Simulation summary

| Compound | Symmetry | Case | Theory | Vacuum work function [eV] |
|---|---|---|---|---|
| Ni2B | I4/mcm | (101) surface, 8.0 Å film | GGA-PBE | 4.85 |